Simulation summary

According to DFT-r2SCAN, FeNi2InC (space group P4/mmm) (remark: not the ground state) has a N(E) within ~0.4 eV of E$_F$ of 0.510 states/eV per atom, a spin polarisation near the Fermi level of -0.14 % and a largest on-site spin moment of 2.199 μB.
At the r2SCAN+SOC level, NbVMo$_6$ intermetallic (space group Amm2) shows a N(E) within ~0.4 eV of E$_F$ of 0.499 states/eV per atom.
According to r2SCAN+SOC, Heusler SnCuRh$_2$ (space group Fm$\bar{3}$m) has a N(E) within ~0.4 eV of E$_F$ of 0.435 states/eV per atom.
At the DFT-HSE06 level, Ga substituting for Pt in MgScPtCu (space group F-43m) (1 in 8) shows a N(E) within ~0.4 eV of E$_F$ of 0.417 states/eV per atom.
According to HSE12s, neutral antisite Al on the Co sublattice ($\mathrm{Al_{Co}}$) in CoAl$_{11}$ intermetallic (space group P$\bar{3}$m1) (48-atom cell) has a N(E) within ~0.4 eV of E$_F$ of 0.370 states/eV per atom, a spin polarisation near the Fermi level of -2.45 % and a largest on-site spin moment of 1.718 μB.
At the DFT-HSE06 level, the gold tin antimonide Au$_4$Sn$_3$Sb (space group Pmm2) shows a N(E) within ~0.4 eV of E$_F$ of 0.360 states/eV per atom.
According to DFT-r2SCAN, neutral antisite Rh on the Ti sublattice ($\mathrm{Rh_{Ti}}$) (site 2 of 2) in ordered TiMnRhGa$_{0.5}$Al$_{0.5}$ (space group P$\bar{4}$m2) (32-atom cell) (remark: doubtful: the cells may be in different spin or electronic states, so their differences needn't come from the stated change) has a N(E) within ~0.4 eV of E$_F$ of 0.745 states/eV per atom, a spin polarisation near the Fermi level of -24.83 %, a total spin moment m$_s$ of the cell of 20.86 μB and a largest on-site spin moment of 3.593 μB.
At the DFT-r2SCAN level, Sb substituting for Bi in BaInBi4 (space group F-43m) (25% Sb) (remark: doubtful: the cells may differ in a second way, such as a distortion that only some of them made, so their differences needn't come from the stated change) shows a N(E) within ~0.4 eV of E$_F$ of 0.434 states/eV per atom.
According to DFT-PBEsol, Nb on the W site ($\mathrm{Nb_{W}}$) in chromium tungsten nitride CrWN$_2$ (space group Pmm2) (under -1.6% of biaxial strain in the (001) plane ({10-10} on the underlying hexagonal axes), 25% Nb) has a N(E) within ~0.4 eV of E$_F$ of 0.568 states/eV per atom.
According to r2SCAN+rVV10, a neutral W vacancy defect ($\mathrm{Vac_{W}}$) in WCo$_3$Ni$_4$ intermetallic (space group I4/mmm) (32-atom cell) has a N(E) within ~0.4 eV of E$_F$ of 0.828 states/eV per atom, a spin polarisation near the Fermi level of -46.89 %, a total spin moment m$_s$ of the cell of 28.41 μB and a largest on-site spin moment of 2.090 μB.
According to HSEsol, Zr4Mo4CN7 (space group Pm) has a N(E) within ~0.4 eV of E$_F$ of 0.301 states/eV per atom.
At the DFT-HSE06 level, the neutral H interstitial ($\mathrm{H_{i}}$) in Au$_4$Al$_3$ intermetallic (space group I4/mmm) (35-atom cell) shows a N(E) within ~0.4 eV of E$_F$ of 0.161 states/eV per atom.